Simulation summary

Crystal, Space group, Method, E_f [eV atom⁻¹]
cubic RbLiSeO4, F-43m, LAK, -1.59
monoclinic magnesium cadmium mercury sulfide Mg3Cd2HgS6, C2/m, PBEsol, -0.78
trigonal titanium niobium phosphide TiNbP2, P-3m1, RPA@r2SCAN, -1.05
monoclinic Sn5SSe4, C2/m, PBEsol, -0.45
rhombohedral strontium carbide SrC6, R-3m, r2SCAN+SOC, -0.18
rhombohedral potassium cobalt selenide KCoSe2, R3m, r²SCAN, -0.70
cubic rubidium radium fluoride RbRaF6, Pm-3, PBEsol, -1.96
orthorhombic Pb2HfOS3, Immm, MACE-MPA-0 (machine-learned potential), -1.30